Simulation summary

With PBEsol, we obtain for Ca5B3O9F (Cm) a lowest optical phonon at the zone centre (negative if imaginary) of 37.50 cm⁻¹, a mean electronic relative permittivity of 2.988 and a long-wavelength refractive index (mean over directions) of 1.728.